{"compound": "elementary step CH₂N* + * → HCN* + H* on Ir(111)", "method": "rev-vdW-DF2", "remark": "not checked against measurements", "reaction energy for separately adsorbed reactants and products [eV]": 0.27}
{"compound": "a-Si₃N₄ with an areal density of 4.3 per nm² for NH₂ and 4.3 per nm² for NH", "system": "reaction AsH3 → AsH2* + H* (with the H going to the surface's N, opening one of the surface's Si-N bonds), 1.16 nm² cell", "method": "rev-vdW-DF2//r2SCAN+rVV10", "remark": "not checked against measurements; its edge-sharing tetrahedra may be unusually reactive; one patch of a glass that a learned potential made; the slab has a lower form", "reaction energy to the adsorbed products, relative to the separated reactants [eV]": -0.11}
{"compound": "bare (0001) face of ruthenium", "system": "reaction HfCp(NMe2)3 → C11H22HfN3* + H* (by C-H scission; HfCp(NMe2)3 = (cyclopentadienyl)tris(dimethylamido)hafnium) at a full inhibitor layer of butylamine (bound by BuNH2 → C4H10N* + ½ H2; 2.5 per nm²), less one molecule per cell,, 1.57 nm² cell", "method": "r2SCAN+rVV10", "remark": "not checked against measurements", "reaction energy to the adsorbed products, relative to the separated reactants [eV]": -2.00}
{"compound": "the reaction CH2CHC(O)CHCC* + O* → CHCHC(O)CHCC* + OH* on Rh(211)", "method": "r2SCAN+rVV10//rev-vdW-DF2", "remark": "not checked against measurements; the slab's lower magnetic state isn't used", "reaction energy for separately adsorbed reactants and products [eV]": -0.07}
{"compound": "elementary step SiHI₃* → SiHI₂* + I* at the Ni/Si-terminated (111) surface of NiSi", "method": "RPBE//rev-vdW-DF2", "remark": "not checked against measurements", "reaction energy for separately adsorbed reactants and products [eV]": -1.43}
{"compound": "amorphous TiO₂ surface bearing 4.1 OH groups per nm²", "system": "reaction BuSH → SBu* + H* (by S-H scission; BuSH = butanethiol), 1.46 nm² cell", "method": "optB88-vdW//r2SCAN+rVV10", "remark": "not checked against measurements; one patch of a glass that a learned potential made; the product is barely a minimum", "reaction energy to the adsorbed products, relative to the separated reactants [eV]": -0.82}
{"compound": "dissociation of adsorbed Al(N(CH₃)₂)3 into adsorbed Al(N(CH₃)₂)2 and N(CH₃)₂ on Al/Co-terminated CoAl(110)", "method": "RPBE//rev-vdW-DF2", "remark": "this method puts whole depositions too far uphill", "reaction energy for separately adsorbed reactants and products [eV]": 0.04}
{"compound": "reaction C2* → 2 C* on Mo/N-terminated β-Mo2N(001)", "method": "r2SCAN+rVV10//rev-vdW-DF2", "remark": "not checked against measurements", "reaction energy for separately adsorbed reactants and products [eV]": -1.43}
{"compound": "bare (111) face of copper", "system": "reaction [C6H6N]* + Hf(OtBu)4 → OtBu* + [C6H6N]Hf(OtBu)3 (Hf(OtBu)4 = tetrakis(tert-butoxo)hafnium) at a full inhibitor layer of aniline (bound by aniline → C6H6N* + ½ H2; 5.4 per nm²), less one molecule per cell,, 1.48 nm² cell", "method": "optB88-vdW//r2SCAN+rVV10", "remark": "not checked against measurements; a surface atom is drawn up, over an unknown barrier", "reaction energy to the adsorbed products, relative to the separated reactants [eV]": 0.85, "reaction energy including product desorption, relative to the separated reactants [eV]": 1.18}
{"compound": "the reaction SiCl2I2* → SiCl2I* + I* on Ni-terminated δ-Ni2Si(100) (axes b < a < c)", "method": "r2SCAN+rVV10//rev-vdW-DF2", "remark": "not checked against measurements; a bond is so stretched that an adsorbate may be little more than its pieces", "reaction energy for separately adsorbed reactants and products [eV]": -2.04}
{"compound": "bare Si(100)-p(2×2), buckled-dimer reconstruction", "system": "reaction HfCl3* → HfCl2* + Cl* (further dissociation; following HfCl4 → HfCl3* + Cl*; the grafted Hf is bonded to two Si of the surface), 1.18 nm² cell", "method": "rev-vdW-DF2//r2SCAN+rVV10", "remark": "not checked against measurements", "reaction energy, E(products) − E(reactants) [eV]": -0.14, "ΔE_r to the product at the lowest-energy site found [eV]": -0.29}
{"compound": "the reaction MoHF5* + H* → MoF5* + H2* on Mo(110)", "method": "r2SCAN+rVV10//rev-vdW-DF2", "remark": "this method puts whole depositions too far uphill", "reaction energy for separately adsorbed reactants and products [eV]": 0.27}
{"compound": "elementary step SiH₂N(CH₃)₂* + * → SiHN(CH₃)₂* + H* on W(110)", "method": "rev-vdW-DF2", "remark": "not checked against measurements", "reaction energy for separately adsorbed reactants and products [eV]": -0.33}
{"compound": "amorphous Al₂O₃ surface bearing 7.2 OH groups per nm²", "system": "reaction O-H* + Ru(C6H6)(chd) → O-Ru(chd)(C6H6·H)* (Ru(C6H6)(chd) = (benzene)(1,3-cyclohexadiene)ruthenium), 1.11 nm² cell", "method": "rev-vdW-DF2//r2SCAN+rVV10", "remark": "not checked against measurements; one patch of a glass that a learned potential made; the slab has a lower form", "reaction energy with the products still adsorbed and the surface annealed, referenced to the separated reactants [eV]": 0.04}
{"compound": "amorphous SiO₂ surface bearing 4.1 OH groups per nm²", "system": "reaction O-[C3H9Si]* + HfCp2Cl2 → O-Hf(C5H5)2Cl* + [C3H9Si]Cl (HfCp2Cl2 = dichlorobis(cyclopentadienyl)hafnium) at a full inhibitor layer of (dimethylamino)trimethylsilane (bound by SiMe3(NMe2) + H* → SiC3H9* + C2H7N; 2.8 per nm²), 1.45 nm² cell", "method": "HSE06-D3(BJ)//r2SCAN+rVV10", "remark": "not checked against measurements; one patch of a glass that a learned potential made; the slab has a lower form", "reaction energy to the adsorbed products, relative to the separated reactants [eV]": 0.26, "reaction energy including product desorption, relative to the separated reactants [eV]": 0.35}
{"compound": "hydroxylated wurtzite ZnO(0001), with 5.6 bridging OH per nm²", "system": "reaction O-H* + MoO2Cl2 → O-MoO2Cl* + HCl (first ligand exchange), 1.08 nm² cell", "method": "rev-vdW-DF2//r2SCAN+rVV10", "remark": "not checked against measurements; the polar slab has an unscreened field", "E_rxn (separated products vs. separated reactants) [eV]": -1.37, "energy of the separated products relative to the separated reactants, at the best site found [eV]": -1.66, "product-complex energy relative to the separated reactants (products adsorbed, not yet desorbed) [eV]": -1.67, "desorption energy of the gaseous product [eV]": 0.30}
{"compound": "Ti(0001) with 0.8×10¹⁴ F/cm² on its terrace", "system": "etch step *Ti + *F → TiF(g) (the Ti is an adatom, and takes F from the terrace), 1.19 nm² cell", "method": "r2SCAN+rVV10", "remark": "not checked against measurements; r2SCAN+rVV10's magnetism here may be an artefact; the open-shell product is less sure", "overall reaction energy to the desorbed products [eV]": 4.48, "product desorption energy [eV]": 4.15}
{"compound": "the reaction Al(C2H5)(acac)* → Al(C2H5)* + acac* on Al/Sc-terminated Al3Sc(111)", "system": "acac: acetylacetonate", "method": "RPBE//rev-vdW-DF2", "remark": "this method puts whole depositions too far uphill", "reaction energy for separately adsorbed reactants and products [eV]": -0.32}
{"compound": "clean NiO(100) surface", "system": "etch step HBr(g) → Br (on 1 Ni) + H (on 1 O) (HBr splitting its H-Br bond, starting over Ni and O), 1.38 nm² cell", "method": "RPBE//r2SCAN+rVV10", "remark": "not checked against measurements; no Hubbard U", "product energy with respect to the separated reactants [eV]": -0.79}
{"compound": "otherwise H-saturated 4H-SiC(0001̄)", "system": "reaction SiH3* → SiH2* + H* (decomposition of an adsorbed fragment; the group's H moves to a surface C atom that is two bonds from its site) at two neighbouring top atoms (C-SiH3 and bare C), 0.98 nm² cell", "method": "ωB97M-V//r2SCAN+rVV10", "remark": "not checked against measurements", "reaction energy, E(products) − E(reactants) [eV]": -0.49}
{"compound": "reaction Ti(CH3NCH2)(N(CH3)2)2(Cp)* → Ti(N(CH3)2)2(Cp)* + CH3NCH2* on Al-terminated Al3Ti(110)", "method": "rev-vdW-DF2", "remark": "this method puts whole depositions too far uphill", "reaction energy for separately adsorbed reactants and products [eV]": -1.08}
{"compound": "elementary step Al(CH₃)Cl* → Al(CH₃)* + Cl* at the Al/Ni-terminated (110) surface of NiAl", "method": "optB88-vdW//rev-vdW-DF2", "remark": "this method puts whole depositions too far uphill", "reaction energy for separately adsorbed reactants and products [eV]": 0.45}
{"compound": "surface reaction MoCl₅(ads) + SiCl₃(ads) → MoCl₄(ads) + SiCl₄(ads) on Si-terminated Mo₃Si(110)", "method": "RPBE//rev-vdW-DF2", "remark": "this method puts whole depositions too far uphill", "reaction energy for separately adsorbed reactants and products [eV]": 0.48}
{"compound": "breakdown of Ti(CH₃)(NH)Cl₃ already adsorbed on N/Ti-terminated TiN(100) into Ti(NH)Cl₃* and CH₃*", "method": "optB88-vdW//rev-vdW-DF2", "remark": "this method puts whole depositions too far uphill", "reaction energy for separately adsorbed reactants and products [eV]": -0.52}
{"compound": "surface reaction Al(CH₃CH(CH₂)CH₃)3F(ads) → Al(CH₃CH(CH₂)CH₃)3(ads) + F(ads) on RuAl(100) with Al termination", "method": "RPBE//rev-vdW-DF2", "remark": "this method puts whole depositions too far uphill", "reaction energy for separately adsorbed reactants and products [eV]": 0.67}
{"compound": "Langmuir–Hinshelwood step H₂* + I* → HI* + H* on Al-terminated Al₃Ta(110)", "method": "r2SCAN+rVV10//rev-vdW-DF2", "remark": "not checked against measurements", "reaction energy for separately adsorbed reactants and products [eV]": 1.61}
{"compound": "bare Co(0001)", "system": "reaction MoCl5 → MoCl4* + Cl* (dissociative adsorption), 0.84 nm² cell", "method": "RPBE//r2SCAN+rVV10", "remark": "not checked against measurements; its electronic state is in doubt", "E_rxn (product vs. separated reactants) [eV]": -2.08}
{"compound": "the reaction SiO* → O* + Si* on Si-terminated tetragonal MoSi2(112)", "method": "RPBE//rev-vdW-DF2", "remark": "not checked against measurements; the surface itself rearranges", "reaction energy for separately adsorbed reactants and products [eV]": 0.17}
{"compound": "hydroxylated m-ZrO₂(001) (7.5 bridging OH nm⁻²)", "system": "reaction O-HfCl3* + H2O → O-HfCl2(OH)* + HCl (co-reactant's ligand exchange; following O-H* + HfCl4 → O-HfCl3* + HCl; the grafted Hf is bonded to two O and one OH of the surface), 1.07 nm² cell", "method": "HSE06-D3(BJ)//r2SCAN+rVV10", "remark": "not checked against measurements; other bonds change too", "E_rxn (separated products vs. separated reactants) [eV]": 0.07, "product-complex energy relative to the separated reactants (products adsorbed, not yet desorbed) [eV]": -0.53, "desorption energy of the gaseous product [eV]": 0.60}